Simulation summary

We ran HSE on MgHg3RhNi (space group C2/m, #12) (4 GPa) and found that its calculated band gap is 0.00 eV.
When Ta9Sn2Pb (space group C2/m) is calculated with GGA-PBEsol, the shortest Pb–X distance (X in the first shell) is 2.894 Å and the maximum distance from Pb to its first-shell neighbors is 3.201 Å.
When RaSrSe2 (space group R-3m) is calculated with SOGGA, the ΔE_f is -1.92 eV per atom.
When tritin tetroxide (Sn3O4) (space group P21/c, #14) is calculated with LDA, the volume per atom is 15.7 Å³ per atom.
We ran SOGGA on Sc2PdPtZn (space group Cm) and found that its volume per atom is 17.5 Å³ per atom.
When Ti2ZnN MAX phase (+2.4% [1-100] uniaxial strain, lateral dimensions fixed) is calculated with LDA, the electronic DOS in a window of about ±0.2 eV centered on the Fermi energy is 0.540 states/eV per atom.
When Cs2PtF4Cl2 (space group I4/mmm, #139) is calculated with WC, the m_h* (harmonic average over directions) is 2.062 mₑ and the c44 is 7.15 GPa.
When In5N3P2 (space group R-3m) is calculated with PET-OMat-S (machine-learned potential), the lowest zone-center optical phonon frequency (negative if imaginary) is 55.06 cm^-1.
We ran HSE on HfNi4 (space group I4/m, #87) and found that its bulk modulus is 188 GPa.
When LaLiSTe (space group R-3m) is calculated with r²SCAN, the mass density is 4.542 g cm⁻³, the ⟨d_NN⟩ is 2.827 Å, the lattice parameter along the a axis is 4.715 Å, the c-axis lattice parameter is 34.81 Å and the mean distance between the lanthanum site and the 4 closest atoms is 2.851 Å.
We ran r²SCAN on Ti6CoCuRh4 (space group I4/mmm, #139) and found that its volume per atom is 14.4 Å³ per atom.
When dicalcium cuprate (Ca2CuO3) (space group Immm, #71) (uniaxial [100] strain of -2%) is calculated with GGA-PBEsol, the electronic DOS in a window of about ±0.2 eV centered on the Fermi energy is 0.116 states/eV per atom, the E_strained − E_unstrained is 2.739 meV per atom and the tension-positive uniaxial stress is -3.658 GPa.